Simulation summary

Crystal	Space group	Method	Bulk modulus [GPa]
Zr₇As₈ (zirconium arsenide)	Fm3̄m, No. 225	r²SCAN+rVV10	111
Fe₄Ni₅Pt₃ intermetallic	Cmm2, No. 35	r²SCAN	211
Sc₆WC₆ (scandium tungsten carbide)	R3̄, No. 148	r²SCAN	153
Ni₃Ta₇O₂₀ (nickel tantalum oxide)	Cmm2, No. 35	r²SCAN	205
BeZnAsI	P3m1	r²SCAN+rVV10	34
Sr2Ca3V3O13	P1	r²SCAN+U	80
K24Hg4BiAsTe10	R3m	r²SCAN+rVV10	16
Ni₄GaP (nickel gallium phosphide)	Pmc2₁, No. 26	r²SCAN	184
ordered Bi₂Te₀.₅Se₂S₀.₅	R3̄m, No. 166	r²SCAN+rVV10	33
LiMoO3	R3c	r²SCAN	142
Ca₂Ir intermetallic	Fm3̄m, No. 225	r²SCAN+rVV10	53
Hf2C	P-3m1	r²SCAN	147